Calculated properties

We ran ωB97M-V//ωB97X-D3(BJ) on the gas-phase dissociation Mo(CO)5(thf)⁺ → Mo(CO)4(thf) + CO⁺ (thf: tetrahydrofuran) (remark: not checked against measurements; far from the other functionals) and found that its ΔE_diss(0 K) is 8.72 eV.